First-principles data

cubic SrMoF6 (Fm-3m)
functional: r²SCAN
density ρ: 2.96 g/cm3
cohesion energy: 4.87 eV atom⁻¹

NaMnCrF6 (R3)
functional: PBE
density ρ: 3.27 g/cm3
cohesion energy: 4.37 eV atom⁻¹
experiment: NaMnCrF6 (P321): density 3.52 g/cm³ (single crystal)

orthorhombic LaGa (Pnma)
functional: r²SCAN
density ρ: 6.23 g/cm3
cohesion energy: 4.07 eV atom⁻¹
electronic DOS g(EF): 0.548 per eV per atom

tetragonal Gd2PtTl (P4/mmm)
functional: r²SCAN
density ρ: 11.68 g/cm3
energy above the convex hull of competing phases: 29 meV atom⁻¹
cohesion energy: 4.80 eV atom⁻¹
electronic DOS g(EF): 0.60 per eV per atom

cubic RbBi3F10 (Fm-3m)
functional: r²SCAN
density ρ: 6.89 g/cm3
energy above the convex hull of competing phases: -16 meV atom⁻¹
cohesion energy: 3.87 eV atom⁻¹

orthorhombic ZrMoB2 (Pmc2_1)
functional: r²SCAN
density ρ: 7.36 g/cm3
energy above the convex hull of competing phases: 89 meV atom⁻¹
cohesion energy: 6.63 eV atom⁻¹
electronic DOS g(EF): 0.16 per eV per atom

rhombohedral TcO3Cl (R3m)
functional: r²SCAN+rVV10
density ρ: 3.03 g/cm3
cohesion energy: 4.55 eV atom⁻¹

monoclinic BaPb2O3 (Cm)
functional: r²SCAN+rVV10
density ρ: 8.60 g/cm3
cohesion energy: 4.54 eV atom⁻¹

tetragonal MnCrVO6 (P4_2nm)
functional: r²SCAN+U
density ρ: 4.89 g/cm3
energy above the convex hull of competing phases: 42 meV atom⁻¹

orthorhombic EuAs2O4 (Aea2)
functional: r²SCAN
density ρ: 5.44 g/cm3
cohesion energy: 4.68 eV atom⁻¹
electronic DOS g(EF): 0.35 per eV per atom

LaReC2 (Pnma)
functional: r²SCAN
density ρ: 9.66 g/cm3
cohesion energy: 6.75 eV atom⁻¹
electronic DOS g(EF): 0.37 per eV per atom

tetragonal Li4Ca5C2 (I4/mmm)
functional: r²SCAN+rVV10
density ρ: 1.56 g/cm3
cohesion energy: 2.91 eV atom⁻¹
electronic DOS g(EF): 0.618 per eV per atom

rhombohedral Ag3BiSe3 (R3c)
functional: r²SCAN+rVV10
density ρ: 7.61 g/cm3
energy above the convex hull of competing phases: 46 meV atom⁻¹
cohesion energy: 3.08 eV atom⁻¹

monoclinic MnWBr4 (C2)
functional: r²SCAN+U+rVV10
density ρ: 5.26 g/cm3
energy above the convex hull of competing phases: 222 meV atom⁻¹

tetragonal K2Ba2OTe2 (I4/mmm)
functional: r²SCAN
density ρ: 4.07 g/cm3
energy above the convex hull of competing phases: 55 meV atom⁻¹
cohesion energy: 3.77 eV atom⁻¹

Li4Ni3GaGe2 (R-3m)
functional: r²SCAN
density ρ: 5.79 g/cm3
cohesion energy: 3.40 eV atom⁻¹
electronic DOS g(EF): 0.381 per eV per atom

Ba2MnNbO6 (I4/mmm)
functional: r²SCAN+rVV10
density ρ: 6.48 g/cm3
energy above the convex hull of competing phases: -1 meV atom⁻¹
cohesion energy: 6.21 eV atom⁻¹

tetragonal MgAu3 (I4/mmm)
functional: PBE
density ρ: 14.38 g/cm3
cohesion energy: 3.07 eV atom⁻¹
electronic DOS g(EF): 0.26 per eV per atom

FeAsP (P2/m)
functional: r²SCAN
density ρ: 6.49 g/cm3
energy above the convex hull of competing phases: 62 meV atom⁻¹
cohesion energy: 3.88 eV atom⁻¹

GdNiZnGa3 (Cmcm)
functional: r²SCAN
density ρ: 8.11 g/cm3
energy above the convex hull of competing phases: 12 meV atom⁻¹
cohesion energy: 3.64 eV atom⁻¹
electronic DOS g(EF): 0.25 per eV per atom

tetragonal La2FeMoO8 (I-4)
functional: r²SCAN+U
density ρ: 5.58 g/cm3
energy above the convex hull of competing phases: 89 meV atom⁻¹

monoclinic NaFe2S3 (P2_1/m)
functional: r²SCAN
density ρ: 2.84 g/cm3
energy above the convex hull of competing phases: -3 meV atom⁻¹
cohesion energy: 4.01 eV atom⁻¹

SiAs (P-3m1)
functional: r²SCAN
density ρ: 3.55 g/cm3
energy above the convex hull of competing phases: 20 meV atom⁻¹
cohesion energy: 3.87 eV atom⁻¹
experiment: SiAs (C2/m): density 3.76 g/cm³

tetragonal Ba3SrI8 (I4/mmm)
functional: r²SCAN
density ρ: 4.47 g/cm3
energy above the convex hull of competing phases: 24 meV atom⁻¹
cohesion energy: 3.53 eV atom⁻¹

cubic LiZrIrSn (F-43m)
functional: r²SCAN
density ρ: 9.64 g/cm3
energy above the convex hull of competing phases: 394 meV atom⁻¹
cohesion energy: 4.87 eV atom⁻¹
electronic DOS g(EF): 0.46 per eV per atom

tetragonal ZnGe5As2 (I-42d), non-spin-polarized
functional: r²SCAN+rVV10
density ρ: 5.34 g/cm3
cohesion energy: 3.62 eV atom⁻¹

hexagonal LiVCl3 (P6_3/mmc)
functional: r²SCAN+U+rVV10
density ρ: 1.89 g/cm3
energy above the convex hull of competing phases: 152 meV atom⁻¹

chalcopyrite BeSnAs2 (I-42d)
functional: r²SCAN
density ρ: 5.18 g/cm3
energy above the convex hull of competing phases: -88 meV atom⁻¹

rhombohedral Cs2ThI3Cl3 (R3)
functional: r²SCAN
density ρ: 4.00 g/cm3
energy above the convex hull of competing phases: 13 meV atom⁻¹
cohesion energy: 3.72 eV atom⁻¹

Na4CuF6 (P-1)
functional: r²SCAN
density ρ: 3.12 g/cm3
energy above the convex hull of competing phases: 39 meV atom⁻¹
cohesion energy: 3.86 eV atom⁻¹

tetragonal Cs2AlHF4 (P4/mmm)
functional: r²SCAN
density ρ: 3.71 g/cm3
energy above the convex hull of competing phases: 34 meV atom⁻¹
cohesion energy: 4.20 eV atom⁻¹

KFeThO4 (P4/nmm)
functional: r²SCAN+U
density ρ: 6.41 g/cm3